DFT results

Calculations on the point defect Fe$_{Ga}$ in wurtzite gallium mononitride (charge -1, spin 2, about Cs symmetry, nucleus: Ga with 4 N at 1.90 to 1.96 Å, 3.19 Å from the atom with the most spin, mean of 2 alike) with DD-PBE0 on HSE06 geometries yield a quadrupole coupling eQVzz/h of ⁶⁹Ga of -13.4 MHz and a net spin on the atom (in its Voronoi cell) of 0.006 electrons.
With PBEsol on HSE06 geometries, we obtain for the point defect Fe$_{Ga}$ in beta-gallium sesquioxide (C2/m) (charge +1, spin 2, on the Ga site with 6 O at a mean 2.00 Å, about C1 symmetry, nucleus: Ga with 6 O at 1.92 to 2.15 Å, 3.11 Å from the atom with the most spin) (remark: the ground state is unsure) a quadrupole coupling eQVzz/h of ⁶⁹Ga of 11.0 MHz and a net spin on the atom (in its Voronoi cell) of 0.003 electrons.